Calculated properties

Formula & Case & Functional & Remark & Result \\
\hline
surface reaction CHCHCHCCHO(ads) + O(ads) → CHCHCHCCO(ads) + OH(ads) on Cu(111) & - & optB88-vdW//rev-vdW-DF2 & not checked against measurements & ΔE of reaction with adsorbates at infinite separation -0.03 eV \\
amorphous SiO2 with 4.1 OH per nm² & reaction [CHO2]* + Ru(tmm)(CO)3 → [CHO2]Ru(tmm)(CO)2* + CO (Ru(tmm)(CO)3 = tricarbonyl(trimethylenemethane)ruthenium) at a full inhibitor layer of HCOOH (bound by HCOOH + OH* → CHO2* + H2O; 4.1 per nm²), less one molecule per cell,, 1.45 nm² cell & HSE06-D3(BJ)//r2SCAN+rVV10 & not checked against measurements; one patch of a glass that a learned potential made; the slab has a lower form & energy change of reaction from isolated reactants to adsorbed products 0.65 eV; net reaction energy with reactants and products at infinite separation 0.82 eV \\
reaction Ir(cyclo[CH2CHCHCHCHCH])(EtCp)* → Ir(EtCp)* + cyclo[CH2CHCHCHCHCH]* on Ir(111) & - & RPBE//rev-vdW-DF2 & this method puts whole depositions too far uphill & ΔE of reaction with adsorbates at infinite separation -1.20 eV \\
the reaction HI* + O* → OH* + I* on Al/Ir-terminated IrAl(110) & - & r2SCAN+rVV10//rev-vdW-DF2 & not checked against measurements & ΔE of reaction with adsorbates at infinite separation -1.55 eV \\
bare Ru(0001) & reaction Hf(NMe2)4 → C8H23HfN4* + H* (by C-H scission; Hf(NMe2)4 = tetrakis(dimethylamido)hafnium) at a full inhibitor layer of trimethoxy(propyl)silane (bound by Si(nPr)(OMe)3 → SiC6H15O3* + ½ H2; 1.9 per nm²), less one molecule per cell,, 1.57 nm² cell & optB88-vdW//r2SCAN+rVV10 & not checked against measurements & energy change of reaction from isolated reactants to adsorbed products -2.06 eV \\
dissociation of adsorbed NH$_3$ into adsorbed NH$_2$ and H on N(CH$_3$)$_2$-precovered Mo(110) (2.7 N(CH$_3$)$_2$ per nm²) & surface cell area 1.12 nm² & rev-vdW-DF2 & not checked against measurements & ΔE of reaction with adsorbates at infinite separation -1.10 eV \\
reaction Rh(C2H4)2(Cp)* + H* → Rh(C2H4)2* + CpH* on Rh(111) & - & r2SCAN+rVV10//rev-vdW-DF2 & this method puts whole depositions too far uphill; the slab's lower magnetic state isn't used & ΔE of reaction with adsorbates at infinite separation -1.38 eV \\
native oxide of molybdenum, modeled as amorphous MoO$_3$ with 4.1 OH per nm² & reaction O-H* + Hf(NMe2)4 → O-Hf(NMe2)3* + HNMe2 (Hf(NMe2)4 = tetrakis(dimethylamido)hafnium) at a full inhibitor layer of aniline (bound by aniline + OH* → C6H6N* + H2O; 2.7 per nm²), 1.46 nm² supercell & r2SCAN+rVV10 & not checked against measurements; one patch of a glass that a learned potential made & energy change of reaction from isolated reactants to adsorbed products -2.90 eV \\
hydrogenated amorphous silicon carbonitride (SiCN:H) with 39% H (modelled as Si36N22C28H54) & reaction Si-H + HCl → Si-Cl + H2 of one molecule with one Si-H bond, at one 1.49 Å bond picked as typical, with the attacked Si bonded to 2 H and 2 C, and the leaving H to 1 Si & PBE0-D3(BJ) on r2SCAN+rVV10 geometries & the same calculation in r2SCAN+rVV10 missed its lab check on reaction energies; the glass is a bond-switching model & energy change on reaction (starting from the free gas and the empty glass, by-product lost to the gas phase, negative if energetically favoured) -0.92 eV \\
splitting of chemisorbed CHCHCHCHCC into adsorbed CCHCHCHCC and a hydrogen adatom on Si-terminated WSi$_2$(112) with the tetragonal structure & - & r2SCAN+rVV10//rev-vdW-DF2 & not checked against measurements; the surface itself rearranges & ΔE of reaction with adsorbates at infinite separation -0.21 eV \\
bare W(110) & reaction PhPO3H2 → C6H6O3P* + H* (by O-H scission; PhPO3H2 = phenylphosphonic acid), 1.13 nm² cell & rev-vdW-DF2//r2SCAN+rVV10 & not checked against measurements & energy of the adsorbed products relative to the separated reactants, with surface annealing -5.60 eV \\
a-HfO$_2$ (6.7 OH/nm²) & reaction O-H* + Hf(NMe2)4 → O-Hf(NMe2)3* + HNMe2 (Hf(NMe2)4 = tetrakis(dimethylamido)hafnium) at a full inhibitor layer of 1,2,4-triazole (bound by triazole + OH* → C2H2N3* + H2O; 4.2 per nm²), 1.19 nm² supercell & HSE06-D3(BJ)//r2SCAN+rVV10 & not checked against measurements; a surface atom is drawn up, over an unknown barrier; one patch of a glass that a learned potential made & energy change of reaction from isolated reactants to adsorbed products -0.20 eV; net reaction energy with reactants and products at infinite separation -0.11 eV \\
formation of cyclo[CH(SiCl)CHCHCHCH]* and Cl* from cyclo[CH(SiCl$_2$)CHCHCHCH]* on the NiSi(111) facet with Ni/Si termination & - & r2SCAN+rVV10//rev-vdW-DF2 & not checked against measurements & ΔE of reaction with adsorbates at infinite separation -0.31 eV \\
Ta(CH$_3$C(CH$_2$)CH$_3$)Br$_4$* → TaBr$_4$* + CH$_3$C(CH$_2$)CH$_3$* on the Al-terminated Al$_3$Ta(110) surface & - & optB88-vdW//rev-vdW-DF2 & this method puts whole depositions too far uphill & ΔE of reaction with adsorbates at infinite separation -0.95 eV \\
the reaction CH3CH2CH2* → CH3CHCH2* + H* on Si-terminated C54-TiSi2(111) & - & rev-vdW-DF2 & not checked against measurements & ΔE of reaction with adsorbates at infinite separation 0.39 eV \\
H-covered Si$_{0.75}$Ge$_{0.25}$(001)-(2×1) under −1.0% epitaxial strain, commensurate with Si & reaction H(g) + H* → H2(g) (abstraction by a radical) at a surface Si atom, 2.36 nm² surface cell & ωB97M-V//r2SCAN+rVV10 with a CCSD(T) cluster correction & not checked against measurements; one random arrangement of the alloy & net reaction energy including product desorption, from separated reactants to separated products -1.04 eV; reaction energy from separated reactants to adsorbed products, before desorption -1.06 eV; energy needed to release the adsorbed product into the gas phase 0.03 eV \\
amorphous phase of AlN & reaction Al-N + H2O → Al-OH + H-N of one molecule with one Al-N bond, lowest identified by screening such bonds & PBE0-D3(BJ) on r2SCAN+rVV10 geometries & the same calculation in r2SCAN+rVV10 missed its lab check on reaction energies; a learned potential made the glass; the search is unsure in glasses with a metal; the attacked bond doesn't fully break & net reaction energy E$_{rxn}$ (reference: molecule in vacuum and empty glass matrix, negative values favorable) -2.43 eV \\
SiN* → N* + Si* on the Si-terminated (10$\bar{1}$2) surface of NbSi$_2$ & - & r2SCAN+rVV10//rev-vdW-DF2 & not checked against measurements; the surface itself rearranges & ΔE of reaction with adsorbates at infinite separation 0.43 eV \\
reaction CH2C* → CH2* + C* on Si-terminated ZrSi2(021) (axes c < a < b) & - & RPBE//rev-vdW-DF2 & not checked against measurements & ΔE of reaction with adsorbates at infinite separation -0.34 eV \\
a-Si$_3$N$_4$ with 4.3 NH$_2$/nm² and 4.3 NH/nm² & reaction Mo(cht)(CO)3 → Mo(cht)(CO)2* + CO (Mo(cht)(CO)3 = tricarbonyl(cycloheptatriene)molybdenum), 1.16 nm² supercell & ωB97M-V//r2SCAN+rVV10 & not checked against measurements; its edge-sharing tetrahedra may be unusually reactive; one patch of a glass that a learned potential made; the slab has a lower form & energy change of reaction from isolated reactants to adsorbed products -0.32 eV; net reaction energy with reactants and products at infinite separation -0.14 eV; energy cost of desorbing the volatile by-product 0.18 eV \\
the reaction RhF6* → RhF5* + F* on Si-terminated MnP-type RhSi(011) (axes b < a < c) & - & r2SCAN+rVV10//rev-vdW-DF2 & this method puts whole depositions too far uphill & ΔE of reaction with adsorbates at infinite separation -3.01 eV \\
Si(100)-(2×1):H with one H per dimer atom & reaction Si-H* + Hf(MeCp)2Me(OMe) → Si-OMe* + HfH(MeCp)2Me (Hf(MeCp)2Me(OMe) = methoxo(methyl)bis(methylcyclopentadienyl)hafnium), 1.18 nm² supercell & r2SCAN+rVV10 & not checked against measurements & net reaction energy with reactants and products at infinite separation 0.68 eV \\
reaction Al(N(CH3)3)* → Al* + N(CH3)3* on Al-terminated θ-CuAl2(001) & - & optB88-vdW//rev-vdW-DF2 & this method puts whole depositions too far uphill & ΔE of reaction with adsorbates at infinite separation -0.19 eV \\
pristine Co(0001) & reaction [C2H3O2]* + MoO2Cl2 → Cl* + [C2H3O2]MoO2Cl* at a full inhibitor layer of acetic acid (bound by AcOH → C2H3O2* + ½ H2; 6.8 per nm²), less one molecule per cell,, 1.47 nm² supercell & rev-vdW-DF2//r2SCAN+rVV10 & not checked against measurements & energy change of reaction from isolated reactants to adsorbed products -1.35 eV \\